FeRu3Ga2 [P4/mmm] by r²SCAN => elastic tensor component C$_{11}$ 331 GPa, elastic tensor component C$_{12}$ 174 GPa, elastic tensor component C$_{13}$ 180 GPa, elastic tensor component C$_{33}$ 339 GPa, elastic tensor component C$_{44}$ 138 GPa, elastic tensor component C$_{66}$ 140 GPa
Co-Ir compound CoIr$_7$ [Fm$\bar{3}$m] by r²SCAN => absorption cross section per unit volume of a small sphere in water from 400 to 700 nm 7.8 μm²/μm³, absorption cross section per unit volume of a small sphere in water from 700 to 1350 nm 2.1 μm²/μm³
Sr-Sc-Pd-Al compound SrScPd$_2$Al$_4$ [Amm2] by r²SCAN => elastic tensor component C$_{11}$ 123 GPa, elastic tensor component C$_{12}$ 80.4 GPa, elastic tensor component C$_{13}$ 39.9 GPa, elastic tensor component C$_{22}$ 157 GPa, elastic tensor component C$_{23}$ 61.0 GPa, elastic tensor component C$_{33}$ 75.5 GPa
SrScRh6B4 [Pmmm] by r²SCAN => plasma frequency 3.21 eV, Fermi-surface rms average of v$_F$ 4.17 ×10⁵ m/s, ρλ 22.2 ×10⁻¹⁶ Ω m², smallest principal plasma frequency 2.81 eV, maximum plasma frequency 3.81 eV, product of resistivity and electron mean free path along the most favourable axis 16.0 ×10⁻¹⁶ Ω m²
yttrium palladium germanide Y$_4$PdGe$_8$ [Pmm2] by r²SCAN => hyperbolic bandwidth 0.00 eV, ⟨ε$_2$^inter⟩ (800–2500 nm) 30
La4GeBiS2 [P2/m] by r2SCAN+rVV10 => size of the Bi NMR quadrupolar coupling C$_Q$ 50.9 MHz, frequency of the uppermost Bi NQR line 7.85 MHz
YbTi2Al20 [Fd-3m] by r²SCAN => ε$_2$^inter(3 eV) 17, ε$_2$^inter(5 eV) 7.2
BaCu$_2$(AsO$_4$)$_2$ [P$\bar{1}$] by r2SCAN+U => formation energy from the elements -1.64 eV atom⁻¹
hafnium nickel iridium boride Hf$_2$Ni$_2$Ir$_4$B [I4/mmm] by r²SCAN (remark: metallic, and in good metals electrons carry most of the heat) => Pugh's ratio B/G 2.35, longitudinal wave velocity 4.93 km/s, shear-wave speed c$_s$ 2.57 km/s, mean sound velocity v$_m$ 2.88 km/s, θ$_{Debye}$ 358 K, amorphous limit of the lattice thermal conductivity 0.98 W/(m K)
Sc3Zn4Ge2 [P-62m] by r²SCAN => Sc 3d electron count per atom (filled states) 2.1, centroid of the occupied Sc 3d PDOS (E$_F$ = 0) -2.27 eV, Zn 3d electron count per atom (filled states) 9.9, centroid of the occupied Zn 3d PDOS (E$_F$ = 0) -8.05 eV, Ge 4s electron count per atom (filled states) 1.5, centroid of the occupied Ge 4s PDOS (E$_F$ = 0) -9.52 eV
Nb2MoIr [P4/mmm] by r²SCAN => nearest-neighbour Nb–Ir distance 2.77 Å, nearest-neighbour Nb–Mo distance 2.77 Å
Mn-Pd-Ga compound MnPd$_6$Ga$_5$ [Cmmm] by r²SCAN => Mn 3d partial density of states at the Fermi level per eV per Mn atom 0.27, Pd 4d partial density of states at the Fermi level per eV per Pd atom 0.23, Ga 4s partial density of states at the Fermi level per eV per Ga atom 0.095, Ga 4p partial density of states at the Fermi level per eV per Ga atom 0.31